DFT results

DFT (PBEsol) predicts that Ru3Nb3CN5 [P4mm] has a net magnetic moment of 0.00 μB/atom.